Simulation summary

r2SCAN+rVV10 run on Tl5Br2F3 (C2/m) finished: formation energy from the elements = -1.47 eV per atom
DFT-r2SCAN run on MgPdCuAg (F-43m) finished: formation energy from the elements = -0.25 eV per atom